* Zr_i in amorphous Ta50N32O18, relaxed from the largest voids, site-averaged: r2SCAN (remark: this method missed its lab check; a learned potential made the glass; single hops understate the barrier to diffusion) lowest barrier for a single hop 1.21 eV
* Ga_i in amorphous W36Si14N50, relaxed from the largest voids, site-averaged: RPBE on r2SCAN geometries (remark: the same calculation in r2SCAN missed its lab check; a learned potential made the glass; the glass settled further at some sites; single hops understate the barrier to diffusion) lowest barrier for a single hop 0.90 eV, solution energy at the transition state of the lowest-barrier hop (bulk Ga reference) 1.78 eV
* an extra Pt atom in amorphous W64B20N16, relaxed from the largest voids, mean over sites: r2SCAN (remark: this method missed its lab check; a learned potential made the glass; other atoms move most in some hops; some hops end in hardly any well; single hops understate the barrier to diffusion) lowest barrier for a single hop 2.17 eV, solution energy at the transition state of the lowest-barrier hop (bulk Pt reference) 2.45 eV
* K_i in amorphous Ta40W35Si25, relaxed from the largest voids, site-averaged: RPBE on r2SCAN geometries (remark: the same calculation in r2SCAN missed its lab check; a learned potential made the glass; single hops understate the barrier to diffusion) lowest barrier for a single hop 1.74 eV, solution energy at the transition state of the lowest-barrier hop (bulk K reference) 7.85 eV
* Ge_i in amorphous Ru70Ta30, relaxed from the largest voids, site-averaged: PBEsol on r2SCAN geometries (remark: the same calculation in r2SCAN missed its lab check; a learned potential made the glass; other atoms move most in some hops; single hops understate the barrier to diffusion) lowest barrier for a single hop 1.37 eV
* Ge_i in amorphous Ru50Zr50, relaxed from the largest voids, site-averaged: RPBE on r2SCAN geometries (remark: the same calculation in r2SCAN missed its lab check; a learned potential made the glass; single hops understate the barrier to diffusion) lowest barrier for a single hop 1.09 eV
* an extra Zr atom in amorphous Ru46W28N26, relaxed from the largest voids, mean over sites: PBEsol on r2SCAN geometries (remark: the same calculation in r2SCAN missed its lab check; a learned potential made the glass; other atoms move most in some hops; single hops understate the barrier to diffusion) lowest barrier for a single hop 1.65 eV, solution energy at the transition state of the lowest-barrier hop (bulk Zr reference) -0.58 eV
* Bi_i in amorphous W50Si20N30, relaxed from the largest voids, site-averaged: RPBE on r2SCAN geometries (remark: the same calculation in r2SCAN missed its lab check; a learned potential made the glass; other atoms move most in some hops; some hops don't start from their lowest state; some hops end in hardly any well; single hops understate the barrier to diffusion) lowest barrier for a single hop 2.33 eV, solution energy at the transition state of the lowest-barrier hop (bulk Bi reference) 4.72 eV
* Ag_i in amorphous Ni60Nb40, relaxed from the largest voids, site-averaged: PBEsol on r2SCAN geometries (remark: the same calculation in r2SCAN missed its lab check; a learned potential made the glass; other atoms move most in some hops; single hops understate the barrier to diffusion) lowest barrier for a single hop 1.75 eV
* an extra Ge atom in amorphous Ni50Ta50, relaxed from the largest voids, mean over sites: r2SCAN (remark: this method missed its lab check; a learned potential made the glass; single hops understate the barrier to diffusion) lowest barrier for a single hop 1.25 eV
* Ga_i in amorphous TiB2, relaxed from the largest voids, site-averaged: PBEsol on r2SCAN geometries (remark: the same calculation in r2SCAN missed its lab check; a learned potential made the glass; other atoms move most in some hops; the glass settled further at some sites; single hops understate the barrier to diffusion) lowest barrier for a single hop 1.65 eV
* Ta_i in amorphous Ta40W35Si25, relaxed from the largest voids, site-averaged: r2SCAN (remark: this method missed its lab check; a learned potential made the glass; other atoms move most in some hops; some hops don't start from their lowest state; the glass settled further at some sites; single hops understate the barrier to diffusion) lowest barrier for a single hop 1.55 eV
* Nb_i in amorphous ZrB2, relaxed from the largest voids, site-averaged: RPBE on r2SCAN geometries (remark: the same calculation in r2SCAN missed its lab check; a learned potential made the glass; single hops understate the barrier to diffusion) lowest barrier for a single hop 1.83 eV, solution energy at the transition state of the lowest-barrier hop (bulk Nb reference) 2.06 eV
* Au_i in amorphous Ni60Nb40, relaxed from the largest voids, site-averaged: r2SCAN (remark: this method missed its lab check; a learned potential made the glass; single hops understate the barrier to diffusion) lowest barrier for a single hop 1.16 eV
* Sb_i in amorphous Ru46W28N26, relaxed from the largest voids, site-averaged: RPBE on r2SCAN geometries (remark: the same calculation in r2SCAN missed its lab check; a learned potential made the glass; single hops understate the barrier to diffusion) lowest barrier for a single hop 1.46 eV
* P_i in amorphous Ru37Ta37N26, relaxed from the largest voids, site-averaged: RPBE on r2SCAN geometries (remark: the same calculation in r2SCAN missed its lab check; a learned potential made the glass; single hops understate the barrier to diffusion) lowest barrier for a single hop 1.24 eV, solution energy at the transition state of the lowest-barrier hop (bulk P reference) 1.08 eV